hydroxylated α-cristobalite SiO2(101) (4.9 OH/nm², single silanols), etch step (*CH2)2(*O)SiF + HF(g) → (*CH2)2SiF2 + *OH (HF breaking the Si-O back bond; CH2 in place of two of the site's O neighbours), in-plane cell area of 1.63 nm²
functional: r2SCAN+rVV10
equilibrium length of the product's new Si-F bond: 1.61 Å
equilibrium length of the product's new O-H bond: 0.97 Å